Simulation summary

crystal & symmetry & case & theory & remark & result \\
\hline
Pb5CdS6 & P-3m1 & Ga substituting for Cd, 1 in 4 & DFT-HSE06 & doubtful & net spin moment of the cell 0.500 μB; largest spin moment on one atom 0.155 μB \\
Al10Ge2O19 & Cmc21 & P substituting for O (site 15 of 15), 1 in 38 & DFT-r2SCAN & doubtful: two programs disagree under PBEsol & net spin moment of the cell 1 μB \\
ilmenite-type SnCdO3 & - & ruthenium-on-tin substitution (Ru_Sn), 1 in every 8 substituted & PBEsol+SOC & - & net spin moment of the cell 2.055 μB; largest spin moment on one atom 1.451 μB; largest orbital moment on one atom, in size 0.028 μB \\
CaPS3 & R-3 & neutral phosphorus antisite on the sulfur site (P_S), 40-atom host supercell & TM & - & net spin moment of the cell 1 μB; largest spin moment on one atom 0.322 μB \\